Relaxed structures from a DFT study of O on C's site at the Si core of the Frank partial of vacancy type in SiC (P63mc)

They can include metastable forms and reference structures, such as a clean host or a free molecule. Learned potentials proposed many of the starting structures, and made any amorphous part.

The defect in the perfect supercell (C383OSi384, charge +1, net moment 1 μB), relaxed in r2SCAN:
768
Lattice="15.992 -20.1532 0 15.992 20.1532 0 0 0 12.3107" pbc="T T T"
O 15.645 -18.394 0.001
Si 18.042 -17.537 0.002
C 17.805 -15.702 0.001
Si 16.011 -15.122 0.001
C 10.662 -13.231 0.001
C 15.998 -13.24 0.001
C 21.329 -13.224 0.001
Si 14.219 -12.601 0.001
Si 19.555 -12.589 0.001
C 8.886 -10.703 0.001
C 14.218 -10.709 0.001
C 19.549 -10.699 0.001
Si 10.662 -10.08 0.001
Si 15.994 -10.079 0.001
Si 21.327 -10.075 0.001
C 10.662 -8.193 0.001
C 15.993 -8.193 0.001
C 21.323 -8.189 0.001
Si 7.108 -7.558 0.001
Si 12.439 -7.561 0.001
Si 17.769 -7.559 0.001
Si 23.1 -7.559 0.001
C 7.107 -5.662 0.001
C 12.438 -5.666 0.001
C 17.768 -5.665 0.001
C 23.098 -5.664 0.001
Si 5.331 -5.038 0.001
Si 10.662 -5.041 0.001
Si 15.992 -5.041 0.001
Si 21.321 -5.041 0.001
Si 26.649 -5.045 0.001
C 10.662 -3.152 0.001
C 15.991 -3.153 0.001
C 21.32 -3.152 0.001
C 26.648 -3.154 0.001
C 5.329 -3.148 0.001
Si 3.556 -2.516 0.001
Si 8.886 -2.52 0.001
Si 14.215 -2.521 0.001
Si 19.543 -2.521 0.001
Si 24.869 -2.524 0.001
C 3.555 -0.618 0.001
C 8.886 -0.625 0.001
C 14.215 -0.627 0.001
C 19.543 -0.626 0.001
C 24.869 -0.628 0.001
C 30.178 -0.641 0.001
Si 5.341 0.001 0.001
Si 10.665 -0.002 0.001
Si 15.992 -0.002 0.001
Si 21.318 -0.003 0.001
Si 26.639 -0.008 0.001
C 5.347 1.889 0.001
C 10.666 1.887 0.001
C 15.993 1.887 0.001
C 21.32 1.886 0.001
C 26.64 1.882 0.001
Si 7.125 2.52 0.001
Si 12.443 2.518 0.001
Si 17.769 2.518 0.001
Si 23.094 2.518 0.001
Si 28.402 2.514 0.001
C 7.117 4.414 0.001
C 12.442 4.413 0.001
C 17.77 4.413 0.001
C 23.099 4.412 0.001
C 28.424 4.404 0.001
Si 5.345 5.043 0.001
Si 10.667 5.037 0.001
Si 15.994 5.037 0.001
Si 21.321 5.037 0.001
Si 26.644 5.036 0.001
C 10.665 6.926 0.001
C 15.994 6.926 0.001
C 21.323 6.926 0.001
Si 8.889 7.558 0.001
Si 14.217 7.557 0.001
Si 19.546 7.558 0.001
Si 24.875 7.557 0.001
C 8.886 9.452 0.001
C 14.217 9.452 0.001
C 19.547 9.453 0.001
Si 10.663 10.074 0.001
Si 15.993 10.075 0.001
Si 21.323 10.076 0.001
C 10.662 11.963 0.001
C 15.992 11.966 0.001
C 21.322 11.966 0.001
Si 12.438 12.592 0.001
Si 17.769 12.596 0.001
C 12.436 14.488 0.001
C 17.767 14.495 0.001
Si 15.99 15.109 0.001
C 15.984 17.007 0.001
Si 14.197 17.612 0.001
Si 15.942 20.072 0.001
C 15.113 -15.777 1.521
Si 13.32 -15.122 1.535
C 13.332 -13.239 1.539
C 18.666 -13.216 1.544
Si 11.55 -12.6 1.54
Si 16.886 -12.596 1.541
C 11.553 -10.707 1.54
C 16.882 -10.706 1.539
C 22.214 -10.7 1.54
Si 7.996 -10.078 1.54
Si 13.328 -10.081 1.54
Si 18.66 -10.077 1.541
C 7.996 -8.19 1.54
C 13.328 -8.194 1.54
C 18.657 -8.191 1.54
C 23.988 -8.189 1.54
Si 9.774 -7.56 1.54
Si 15.104 -7.56 1.54
Si 20.435 -7.558 1.54
Si 25.765 -7.56 1.54
C 9.773 -5.665 1.54
C 15.104 -5.666 1.54
C 20.433 -5.664 1.54
C 25.763 -5.665 1.54
Si 7.997 -5.04 1.54
Si 13.327 -5.042 1.54
Si 18.656 -5.041 1.54
Si 23.985 -5.042 1.54
C 7.996 -3.151 1.54
C 13.327 -3.153 1.54
C 18.656 -3.152 1.54
C 23.984 -3.153 1.54
C 29.311 -3.156 1.543
C 2.66 -3.14 1.539
Si 6.221 -2.52 1.54
Si 11.551 -2.521 1.54
Si 16.879 -2.521 1.54
Si 22.206 -2.522 1.54
Si 27.531 -2.528 1.541
C 0.875 -0.592 1.526
C 6.221 -0.624 1.541
C 11.551 -0.626 1.54
C 16.88 -0.626 1.54
C 22.207 -0.627 1.54
C 27.528 -0.632 1.541
Si 2.675 0.003 1.538
Si 8.002 -0.001 1.541
Si 13.328 -0.002 1.54
Si 18.655 -0.002 1.54
Si 23.98 -0.004 1.541
Si 29.294 -0.018 1.548
C 8.005 1.888 1.542
C 13.329 1.887 1.54
C 18.657 1.887 1.54
C 23.982 1.885 1.54
C 29.291 1.875 1.543
Si 4.482 2.526 1.55
Si 9.782 2.519 1.541
Si 15.106 2.518 1.54
Si 20.432 2.518 1.54
Si 25.753 2.517 1.542
C 4.458 4.418 1.544
C 9.779 4.413 1.54
C 15.106 4.413 1.54
C 20.435 4.413 1.54
C 25.763 4.41 1.541
Si 8.005 5.039 1.541
Si 13.33 5.037 1.54
Si 18.657 5.037 1.54
Si 23.984 5.037 1.54
C 8.001 6.927 1.54
C 13.329 6.926 1.54
C 18.659 6.927 1.54
C 23.988 6.925 1.54
Si 6.226 7.56 1.541
Si 11.553 7.557 1.54
Si 16.882 7.557 1.54
Si 22.21 7.557 1.54
C 11.552 9.452 1.54
C 16.882 9.453 1.54
C 22.212 9.452 1.54
Si 7.999 10.076 1.54
Si 13.328 10.075 1.54
Si 18.658 10.076 1.54
C 13.327 11.965 1.54
C 18.657 11.967 1.54
Si 15.103 12.594 1.54
Si 20.434 12.597 1.54
C 15.102 14.492 1.54
C 20.432 14.494 1.54
Si 13.322 15.106 1.542
Si 18.656 15.116 1.54
Si 16.876 17.634 1.536
Si 15.032 -17.639 1.584
Si 18.686 -15.092 1.553
C 2.708 1.886 1.565
C 15.994 -18.272 3.044
Si 17.781 -17.629 3.075
C 17.778 -15.74 3.074
Si 16.003 -15.124 3.078
C 10.663 -13.23 3.079
C 15.993 -13.239 3.074
C 21.329 -13.224 3.081
Si 14.217 -12.6 3.079
Si 19.555 -12.588 3.084
C 8.886 -10.703 3.079
C 14.217 -10.708 3.078
C 19.549 -10.699 3.081
Si 10.662 -10.08 3.079
Si 15.993 -10.08 3.079
Si 21.327 -10.075 3.08
C 10.662 -8.192 3.078
C 15.992 -8.193 3.079
C 21.323 -8.189 3.079
Si 7.108 -7.558 3.079
Si 12.439 -7.561 3.079
Si 17.769 -7.559 3.079
Si 23.1 -7.558 3.079
C 7.107 -5.663 3.079
C 12.438 -5.666 3.079
C 17.768 -5.665 3.079
C 23.098 -5.664 3.079
Si 5.331 -5.039 3.079
Si 10.662 -5.041 3.079
Si 15.992 -5.041 3.079
Si 21.321 -5.041 3.079
Si 26.65 -5.044 3.08
C 10.662 -3.153 3.079
C 15.991 -3.153 3.079
C 21.32 -3.152 3.079
C 26.648 -3.154 3.081
C 5.33 -3.149 3.079
Si 3.555 -2.518 3.08
Si 8.886 -2.521 3.079
Si 14.215 -2.521 3.079
Si 19.543 -2.521 3.079
Si 24.87 -2.523 3.08
C 3.552 -0.622 3.077
C 8.886 -0.626 3.079
C 14.216 -0.627 3.079
C 19.544 -0.626 3.079
C 24.87 -0.628 3.08
C 30.201 -0.627 3.078
Si 5.338 0 3.08
Si 10.665 -0.002 3.079
Si 15.992 -0.002 3.079
Si 21.318 -0.002 3.079
Si 26.641 -0.006 3.082
C 5.351 1.888 3.088
C 10.666 1.887 3.08
C 15.993 1.887 3.079
C 21.32 1.886 3.079
C 26.643 1.884 3.081
Si 7.125 2.52 3.084
Si 12.443 2.518 3.079
Si 17.769 2.518 3.079
Si 23.094 2.518 3.08
Si 28.41 2.516 3.09
C 7.117 4.414 3.081
C 12.443 4.413 3.079
C 17.77 4.413 3.079
C 23.099 4.412 3.079
C 28.432 4.408 3.077
Si 5.345 5.043 3.084
Si 10.667 5.037 3.079
Si 15.994 5.037 3.079
Si 21.321 5.037 3.079
Si 26.649 5.037 3.079
C 10.665 6.926 3.079
C 15.994 6.926 3.079
C 21.323 6.926 3.079
Si 8.89 7.558 3.079
Si 14.218 7.557 3.079
Si 19.546 7.558 3.079
Si 24.876 7.557 3.079
C 8.887 9.452 3.079
C 14.217 9.453 3.079
C 19.547 9.453 3.079
Si 10.664 10.075 3.079
Si 15.993 10.075 3.079
Si 21.323 10.076 3.079
C 10.662 11.963 3.079
C 15.993 11.966 3.079
C 21.323 11.966 3.078
Si 12.438 12.592 3.079
Si 17.769 12.596 3.079
C 12.436 14.488 3.08
C 17.768 14.494 3.079
Si 15.992 15.114 3.078
C 15.99 17.011 3.076
Si 14.209 17.628 3.08
Si 15.984 20.145 3.083
Si 15.097 -17.633 4.614
C 15.107 -15.745 4.614
Si 13.326 -15.116 4.617
Si 18.666 -15.114 4.62
C 13.328 -13.232 4.617
C 18.661 -13.229 4.617
Si 11.55 -12.598 4.618
Si 16.884 -12.6 4.617
C 11.551 -10.705 4.617
C 16.881 -10.707 4.617
C 22.214 -10.7 4.618
Si 7.996 -10.078 4.617
Si 13.327 -10.08 4.617
Si 18.659 -10.077 4.618
C 7.996 -8.19 4.617
C 13.328 -8.193 4.617
C 18.657 -8.191 4.618
C 23.989 -8.189 4.618
Si 9.774 -7.56 4.617
Si 15.104 -7.56 4.618
Si 20.434 -7.558 4.618
Si 25.765 -7.56 4.618
C 9.773 -5.665 4.617
C 15.104 -5.667 4.618
C 20.433 -5.665 4.618
C 25.763 -5.665 4.618
Si 7.997 -5.041 4.618
Si 13.327 -5.042 4.618
Si 18.656 -5.041 4.618
Si 23.985 -5.042 4.618
C 7.996 -3.151 4.618
C 13.327 -3.153 4.618
C 18.656 -3.152 4.618
C 23.985 -3.152 4.618
C 29.316 -3.152 4.618
C 2.664 -3.148 4.617
Si 6.221 -2.52 4.618
Si 11.551 -2.522 4.618
Si 16.879 -2.521 4.618
Si 22.207 -2.521 4.618
Si 27.536 -2.524 4.618
C 0.887 -0.622 4.615
C 6.22 -0.625 4.618
C 11.551 -0.627 4.618
C 16.88 -0.626 4.618
C 22.207 -0.626 4.618
C 27.537 -0.627 4.618
Si 2.667 0.001 4.617
Si 8.001 -0.002 4.619
Si 13.329 -0.002 4.618
Si 18.655 -0.002 4.618
Si 23.981 -0.003 4.619
Si 29.311 -0.007 4.62
C 2.665 1.89 4.615
C 8.006 1.887 4.621
C 13.33 1.886 4.618
C 18.657 1.887 4.618
C 23.984 1.886 4.619
C 29.317 1.883 4.616
Si 4.451 2.521 4.618
Si 9.782 2.518 4.62
Si 15.106 2.518 4.617
Si 20.431 2.518 4.618
Si 25.756 2.517 4.62
C 4.448 4.414 4.618
C 9.779 4.413 4.619
C 15.107 4.413 4.618
C 20.435 4.413 4.618
C 25.765 4.411 4.618
Si 8.005 5.039 4.619
Si 13.331 5.037 4.618
Si 18.657 5.037 4.618
Si 23.986 5.037 4.618
C 8.001 6.927 4.619
C 13.33 6.926 4.618
C 18.659 6.927 4.618
C 23.989 6.925 4.617
Si 6.226 7.56 4.619
Si 11.554 7.557 4.618
Si 16.882 7.557 4.618
Si 22.211 7.557 4.617
C 11.552 9.452 4.618
C 16.882 9.453 4.618
C 22.212 9.452 4.617
Si 7.999 10.076 4.618
Si 13.329 10.075 4.618
Si 18.658 10.076 4.617
C 13.328 11.965 4.618
C 18.657 11.966 4.617
Si 15.104 12.595 4.617
Si 20.435 12.595 4.618
C 15.103 14.494 4.617
C 20.434 14.492 4.618
Si 13.325 15.11 4.618
Si 18.658 15.114 4.618
Si 16.881 17.633 4.618
C 15.994 -18.267 6.157
Si 17.774 -17.632 6.157
C 17.772 -15.74 6.157
Si 15.997 -15.117 6.156
C 10.663 -13.23 6.156
C 15.993 -13.233 6.156
C 21.327 -13.227 6.156
Si 14.216 -12.598 6.156
Si 19.551 -12.595 6.156
C 8.885 -10.703 6.156
C 14.216 -10.706 6.156
C 19.547 -10.703 6.156
Si 10.662 -10.079 6.156
Si 15.993 -10.081 6.156
Si 21.325 -10.077 6.156
C 10.662 -8.191 6.156
C 15.993 -8.194 6.156
C 21.323 -8.189 6.156
Si 7.108 -7.558 6.156
Si 12.439 -7.56 6.156
Si 17.769 -7.559 6.156
Si 23.099 -7.559 6.156
C 7.107 -5.663 6.156
C 12.439 -5.666 6.156
C 17.768 -5.665 6.156
C 23.098 -5.664 6.156
Si 5.331 -5.04 6.156
Si 10.662 -5.041 6.156
Si 15.992 -5.041 6.156
Si 21.321 -5.041 6.156
Si 26.651 -5.043 6.156
C 10.662 -3.153 6.156
C 15.991 -3.153 6.156
C 21.32 -3.152 6.156
C 26.65 -3.152 6.156
C 5.33 -3.15 6.156
Si 3.555 -2.519 6.156
Si 8.886 -2.521 6.156
Si 14.215 -2.522 6.156
Si 19.543 -2.521 6.156
Si 24.872 -2.522 6.156
C 3.552 -0.622 6.157
C 8.887 -0.627 6.156
C 14.216 -0.627 6.156
C 19.543 -0.626 6.156
C 24.873 -0.627 6.156
C 30.205 -0.626 6.156
Si 5.334 -0.001 6.157
Si 10.665 -0.002 6.156
Si 15.992 -0.002 6.156
Si 21.318 -0.002 6.156
Si 26.646 -0.004 6.156
C 5.333 1.888 6.157
C 10.669 1.886 6.156
C 15.993 1.887 6.156
C 21.32 1.887 6.156
C 26.652 1.885 6.156
Si 7.116 2.519 6.157
Si 12.444 2.518 6.156
Si 17.769 2.518 6.156
Si 23.094 2.518 6.156
Si 28.426 2.517 6.156
C 7.113 4.414 6.156
C 12.443 4.413 6.156
C 17.77 4.413 6.156
C 23.1 4.413 6.156
C 28.433 4.41 6.156
Si 5.339 5.039 6.156
Si 10.668 5.037 6.156
Si 15.994 5.037 6.156
Si 21.321 5.037 6.156
Si 26.652 5.037 6.156
C 10.666 6.926 6.156
C 15.994 6.926 6.156
C 21.324 6.926 6.156
Si 8.89 7.558 6.156
Si 14.218 7.557 6.156
Si 19.546 7.558 6.156
Si 24.876 7.557 6.156
C 8.887 9.452 6.156
C 14.217 9.452 6.156
C 19.547 9.453 6.156
Si 10.664 10.075 6.156
Si 15.993 10.076 6.156
Si 21.323 10.076 6.156
C 10.662 11.964 6.156
C 15.992 11.967 6.156
C 21.323 11.965 6.156
Si 12.438 12.594 6.156
Si 17.77 12.596 6.156
C 12.437 14.49 6.156
C 17.769 14.492 6.156
Si 15.992 15.113 6.156
C 15.991 17.005 6.156
Si 14.212 17.63 6.156
Si 15.989 20.149 6.156
Si 15.097 -17.633 7.698
C 15.107 -15.745 7.699
Si 13.326 -15.116 7.695
Si 18.666 -15.114 7.693
C 13.328 -13.232 7.696
C 18.661 -13.229 7.696
Si 11.55 -12.597 7.695
Si 16.884 -12.6 7.696
C 11.551 -10.705 7.695
C 16.881 -10.707 7.697
C 22.214 -10.7 7.695
Si 7.996 -10.078 7.695
Si 13.327 -10.08 7.695
Si 18.659 -10.077 7.695
C 7.996 -8.19 7.695
C 13.328 -8.193 7.696
C 18.657 -8.191 7.695
C 23.989 -8.189 7.695
Si 9.774 -7.56 7.695
Si 15.104 -7.56 7.695
Si 20.434 -7.558 7.695
Si 25.765 -7.56 7.695
C 9.773 -5.665 7.695
C 15.104 -5.667 7.695
C 20.433 -5.665 7.695
C 25.763 -5.665 7.695
Si 7.997 -5.041 7.695
Si 13.327 -5.042 7.695
Si 18.656 -5.041 7.695
Si 23.985 -5.042 7.695
C 7.996 -3.151 7.695
C 13.327 -3.153 7.695
C 18.656 -3.152 7.695
C 23.985 -3.152 7.695
C 29.316 -3.152 7.695
C 2.664 -3.147 7.696
Si 6.221 -2.52 7.695
Si 11.551 -2.522 7.695
Si 16.879 -2.521 7.695
Si 22.207 -2.521 7.695
Si 27.536 -2.524 7.695
C 0.887 -0.622 7.698
C 6.22 -0.625 7.695
C 11.551 -0.627 7.695
C 16.88 -0.626 7.695
C 22.207 -0.626 7.695
C 27.537 -0.627 7.695
Si 2.667 0.001 7.697
Si 8.001 -0.002 7.695
Si 13.329 -0.002 7.695
Si 18.655 -0.002 7.695
Si 23.981 -0.003 7.694
Si 29.311 -0.007 7.693
C 2.665 1.89 7.698
C 8.006 1.887 7.692
C 13.33 1.886 7.695
C 18.657 1.887 7.695
C 23.984 1.886 7.694
C 29.317 1.883 7.697
Si 4.451 2.521 7.695
Si 9.782 2.518 7.694
Si 15.106 2.518 7.695
Si 20.431 2.518 7.695
Si 25.756 2.517 7.693
C 4.448 4.414 7.695
C 9.779 4.413 7.695
C 15.107 4.413 7.695
C 20.435 4.413 7.695
C 25.765 4.411 7.695
Si 8.005 5.039 7.694
Si 13.331 5.037 7.695
Si 18.657 5.037 7.695
Si 23.986 5.037 7.695
C 8.001 6.927 7.695
C 13.33 6.926 7.695
C 18.659 6.927 7.695
C 23.989 6.925 7.695
Si 6.226 7.56 7.694
Si 11.554 7.557 7.695
Si 16.882 7.557 7.695
Si 22.211 7.557 7.695
C 11.552 9.452 7.695
C 16.882 9.453 7.695
C 22.212 9.452 7.695
Si 7.999 10.076 7.695
Si 13.329 10.075 7.695
Si 18.658 10.076 7.695
C 13.328 11.965 7.695
C 18.657 11.966 7.695
Si 15.104 12.595 7.696
Si 20.435 12.595 7.695
C 15.103 14.494 7.696
C 20.434 14.492 7.695
Si 13.324 15.11 7.695
Si 18.658 15.114 7.695
Si 16.881 17.633 7.695
Si 17.781 -17.629 9.238
C 17.777 -15.74 9.239
Si 16.002 -15.124 9.235
C 10.663 -13.23 9.234
C 15.993 -13.239 9.239
C 21.329 -13.224 9.232
Si 14.217 -12.6 9.234
Si 19.555 -12.588 9.229
C 8.886 -10.703 9.234
C 14.217 -10.708 9.235
C 19.549 -10.699 9.232
Si 10.662 -10.08 9.234
Si 15.993 -10.08 9.234
Si 21.327 -10.075 9.233
C 10.662 -8.192 9.235
C 15.992 -8.193 9.234
C 21.323 -8.189 9.234
Si 7.108 -7.558 9.234
Si 12.439 -7.561 9.234
Si 17.769 -7.559 9.234
Si 23.1 -7.558 9.234
C 7.107 -5.663 9.234
C 12.438 -5.666 9.234
C 17.768 -5.665 9.234
C 23.098 -5.664 9.234
Si 5.331 -5.039 9.234
Si 10.662 -5.041 9.234
Si 15.992 -5.041 9.234
Si 21.321 -5.041 9.234
Si 26.65 -5.044 9.233
C 10.662 -3.153 9.234
C 15.991 -3.153 9.234
C 21.32 -3.152 9.234
C 26.648 -3.154 9.232
C 5.329 -3.149 9.235
Si 3.555 -2.518 9.233
Si 8.886 -2.521 9.234
Si 14.215 -2.521 9.234
Si 19.543 -2.521 9.234
Si 24.87 -2.523 9.233
C 3.552 -0.622 9.236
C 8.886 -0.626 9.234
C 14.216 -0.627 9.234
C 19.544 -0.626 9.234
C 24.87 -0.628 9.233
C 30.201 -0.627 9.235
Si 5.338 0 9.233
Si 10.665 -0.002 9.234
Si 15.992 -0.002 9.234
Si 21.318 -0.002 9.234
Si 26.641 -0.006 9.231
C 5.351 1.888 9.225
C 10.666 1.887 9.233
C 15.993 1.887 9.234
C 21.32 1.886 9.234
C 26.643 1.884 9.232
Si 7.125 2.52 9.229
Si 12.443 2.518 9.234
Si 17.769 2.518 9.234
Si 23.094 2.518 9.233
Si 28.41 2.516 9.223
C 7.117 4.414 9.232
C 12.443 4.413 9.234
C 17.77 4.413 9.234
C 23.099 4.412 9.234
C 28.432 4.408 9.236
Si 5.345 5.043 9.229
Si 10.667 5.037 9.234
Si 15.994 5.037 9.234
Si 21.321 5.037 9.234
Si 26.649 5.037 9.234
C 10.665 6.926 9.234
C 15.994 6.926 9.234
C 21.323 6.926 9.234
Si 8.89 7.558 9.234
Si 14.218 7.557 9.234
Si 19.546 7.558 9.234
Si 24.876 7.557 9.234
C 8.887 9.452 9.234
C 14.217 9.453 9.234
C 19.547 9.453 9.234
Si 10.664 10.075 9.234
Si 15.993 10.075 9.234
Si 21.323 10.076 9.234
C 10.662 11.963 9.234
C 15.993 11.966 9.234
C 21.323 11.966 9.235
Si 12.438 12.592 9.233
Si 17.769 12.596 9.234
C 12.436 14.488 9.233
C 17.768 14.494 9.235
Si 15.992 15.114 9.235
C 15.99 17.011 9.237
Si 14.209 17.628 9.233
Si 15.984 20.145 9.23
C 15.994 -18.272 9.269
Si 15.031 -17.639 10.729
C 2.707 1.886 10.748
C 15.113 -15.776 10.792
Si 13.32 -15.122 10.778
Si 18.686 -15.092 10.76
C 13.332 -13.239 10.774
C 18.666 -13.216 10.769
Si 11.55 -12.6 10.773
Si 16.886 -12.596 10.772
C 11.553 -10.707 10.773
C 16.882 -10.706 10.774
C 22.214 -10.7 10.773
Si 7.996 -10.078 10.773
Si 13.328 -10.081 10.773
Si 18.66 -10.077 10.772
C 7.996 -8.19 10.773
C 13.328 -8.194 10.773
C 18.657 -8.191 10.773
C 23.988 -8.189 10.773
Si 9.774 -7.56 10.773
Si 15.104 -7.56 10.773
Si 20.435 -7.558 10.773
Si 25.765 -7.56 10.773
C 9.773 -5.665 10.773
C 15.104 -5.666 10.773
C 20.433 -5.664 10.773
C 25.763 -5.665 10.773
Si 7.997 -5.04 10.773
Si 13.327 -5.042 10.773
Si 18.656 -5.041 10.773
Si 23.985 -5.042 10.773
C 7.996 -3.151 10.773
C 13.327 -3.153 10.773
C 18.656 -3.152 10.773
C 23.984 -3.153 10.772
C 29.311 -3.156 10.77
C 2.66 -3.14 10.774
Si 6.221 -2.52 10.773
Si 11.551 -2.521 10.773
Si 16.879 -2.521 10.773
Si 22.206 -2.522 10.773
Si 27.531 -2.528 10.771
C 0.875 -0.592 10.787
C 6.221 -0.624 10.773
C 11.551 -0.626 10.773
C 16.88 -0.626 10.773
C 22.207 -0.627 10.773
C 27.528 -0.632 10.772
Si 2.675 0.003 10.775
Si 8.002 -0.001 10.773
Si 13.328 -0.002 10.773
Si 18.655 -0.002 10.773
Si 23.98 -0.004 10.772
Si 29.294 -0.018 10.764
C 8.005 1.888 10.771
C 13.329 1.887 10.773
C 18.657 1.887 10.773
C 23.982 1.885 10.772
C 29.291 1.875 10.77
Si 4.482 2.526 10.764
Si 9.782 2.519 10.772
Si 15.106 2.518 10.773
Si 20.432 2.518 10.773
Si 25.753 2.517 10.771
C 4.458 4.418 10.769
C 9.779 4.413 10.773
C 15.106 4.413 10.773
C 20.435 4.413 10.773
C 25.763 4.41 10.772
Si 8.005 5.039 10.772
Si 13.33 5.037 10.773
Si 18.657 5.037 10.773
Si 23.984 5.037 10.773
C 8.001 6.927 10.773
C 13.329 6.926 10.773
C 18.659 6.927 10.773
C 23.988 6.925 10.773
Si 6.226 7.56 10.772
Si 11.553 7.557 10.773
Si 16.882 7.557 10.773
Si 22.21 7.557 10.773
C 11.552 9.452 10.773
C 16.882 9.453 10.773
C 22.212 9.452 10.773
Si 7.999 10.076 10.773
Si 13.328 10.075 10.773
Si 18.658 10.076 10.773
C 13.327 11.965 10.773
C 18.657 11.967 10.773
Si 15.103 12.594 10.773
Si 20.434 12.597 10.773
C 15.102 14.492 10.773
C 20.432 14.494 10.773
Si 13.322 15.106 10.771
Si 18.656 15.116 10.773
Si 16.876 17.634 10.777
